At the LDA level, the lithium lead aluminum arsenide LiPbAlAs$_{2}$ (space group Pmmm, no. 47) shows a volume of 24 Å³/atom.

At the PBEsol level, the lead strontium fluoride PbSr$_{3}$F$_{8}$ (space group C2/m, no. 12) shows a volume of 16 Å³/atom.

According to PBE+U, intermetallic Eu$_{2}$Co$_{14}$Al$_{3}$ (space group R$\bar{3}$m, no. 166) has a volume of 13 Å³/atom.

At the CHGNet 0.3.0 (machine-learned potential) level, Ag$_{2}$InSbO$_{5}$ (space group P4mm, no. 99) shows a volume of 15 Å³/atom.

At the PET-OMat-S (machine-learned potential) level, intermetallic Co$_{2}$NiIn (space group I4/mmm, no. 139) (-1.2% biaxial strain in the (001) plane) shows a volume of 13 Å³/atom.

According to PBEsol, the lead titanium sulfide PbTiS$_{3}$ (space group Pm$\bar{3}$m, no. 221) (at 6 GPa) has a volume of 20 Å³/atom.

According to rSCAN, Li5NCl2 (space group R-3m) has a volume of 13 Å³/atom.

According to PET-MAD-S 1.6 (machine-learned potential), Hf$_{2}$GeSiO$_{8}$ (space group Cmm2, no. 35) has a volume of 10 Å³/atom.